DFT results

compound	space group	case	theory	remark	result
CaSn3	Pm-3m	-	DFT-r2SCAN	-	magnetization M 0.00 Bohr magnetons per atom
GaHo₃O₆	R3̄	temperature: 300	Boltzmann equation in PET-OMat, on a structure that the potential relaxed and DFT didn't	-	average phonon thermal conductivity at 300 K from Boltzmann transport with an ML potential 6.86 W m⁻¹ K⁻¹; κ_L along the highest-κ_L direction (BTE, MLIP, 300 K) 7.14 W m⁻¹ K⁻¹; phonon thermal conductivity κ_ph in the direction where it is lowest, from the Boltzmann equation with an ML potential at 300 K 6.29 W m⁻¹ K⁻¹; max/min LTC anisotropy at 300 K (MLIP-BTE) 1.14; isotopically pure mean κ_L at 300 K (MLIP, BTE) 6.86 W m⁻¹ K⁻¹; mean relative phonon linewidth at 300 K (BTE, machine-learning potential) 2.49 %
Ga₂Ti	I4₁/amd	-	DFT-r2SCAN	-	volume per atom 15.4 A^3/atom
AcP	Fm-3m	-	DFT-r2SCAN	-	shear modulus G 44.4 GPa; elastic modulus (E) 110 GPa
(101̄0) CaCd₄O₅ surface	P6̄m2	-	DFT-r2SCAN	-	surface energy 0.84 J/m^2
CuHg2AlS4	I-42m	wavelength: 940, thickness: 600, diameter: 5, bias: 1.2, gap: HSE06, bands: hse06	AMSET (on HSE06's bands)	-	μ_n (photodiode) 148.8 cm²/(V s); μ_p in the photodiode 3.2 cm²/(V s)
Sr8Bi5I	I-4	(110) surface	r²SCAN+rVV10	-	depth of the valence band maximum below the vacuum level in semilocal DFT 3.61 eV; semilocal EA 2.47 eV
Fe₃GaPt₄	P4/mmm	-	r²SCAN, with independent particles	-	film extinction coefficient at 365 nm 2.89; film n at 365 nm 2.41
Ba₄O₆Zr	R3̄c	-	Boltzmann equation in the hybrid HSE06	-	ratio of coherences' conductivity κ_C to total lattice thermal conductivity at 300 K (Boltzmann equation, HSE06) 23.02 %; highest-to-lowest directional ratio of lattice thermal conductivity κ_l at 300 K obtained by solving the BTE with HSE06 1.60; κ_L along the lowest-κ_L direction (HSE06, 300 K) 1.49 W m⁻¹ K⁻¹; mode-averaged relative phonon linewidth ⟨Γ/ω⟩ (HSE06 + BTE, 300 K) 3.72 %; average κ_L at 300 K (HSE06, BTE) 1.79 W m⁻¹ K⁻¹
pyrite-type CdSe₂	Pa3̄	temperature: 600, bands: hse06, doping: 19	Boltzmann transport with scattering in proportion to the density of states (r²SCAN's bands fitted to HSE06's, with spin-orbit coupling)	-	S (n_e = 10¹⁹ cm⁻³, T = 600 K, τ⁻¹ ∝ DOS) -408 μV/K; p-type Seebeck coefficient S (10¹⁹ cm⁻³, 600 K, DOS-proportional scattering) 369 μV/K
GeSiTe₃	P3̄1m	-	Boltzmann equation in r²SCAN+D4	without scattering by electrons; metallic, and in good metals electrons carry most of the heat; the lattice part leaves out scattering by electrons, so may be too high	average lattice thermal conductivity at 300 K from the Boltzmann transport equation with r2SCAN 2.26 W m⁻¹ K⁻¹; vdW-corrected r2SCAN phonon thermal conductivity κ_ph in the direction of poorest heat conduction at 300 K 0.89 W m⁻¹ K⁻¹; κ_L anisotropy (max/min) at 300 K from the r²SCAN phonon BTE 3.31
GdTaSi	I4/mmm	-	DFT-r2SCAN	-	magnetization M 0.00 Bohr magnetons per atom
YPdGa	Pnma	-	Meep, on r²SCAN	-	wire-grid PER at 193 nm 15.5 dB; TM transmittance of the wire-grid polarizer at 193 nm 26 %
(21̄1̄2) NOTi₆ surface	P3̄1c	-	DFT-r2SCAN	-	surface energy 2.17 J/m^2
(110) Nowotny–Juza AsLiZn surface	-	-	r²SCAN+rVV10	-	ionization potential 4.13 eV
La₂SnTe	I4₁/amd	temperature: 300, grain: 20	DFT-HSE06	without scattering by electrons; metallic, and in good metals electrons carry most of the heat; the lattice part leaves out scattering by electrons, so may be too high	largest principal value of the lattice thermal conductivity tensor at 300 K (HSE06, phonon BTE) 20.04 W m⁻¹ K⁻¹; average lattice thermal conductivity without isotope scattering at 300 K from the Boltzmann transport equation using HSE06 19.01 W m⁻¹ K⁻¹; a-axis lattice thermal conductivity at 300 K (BTE, HSE06) 20.04 W m⁻¹ K⁻¹; κ_L along b at 300 K (BTE, HSE06) 20.04 W m⁻¹ K⁻¹; phonon thermal conductivity along c at 300 K from Boltzmann transport calculations with the HSE06 hybrid functional 14.67 W m⁻¹ K⁻¹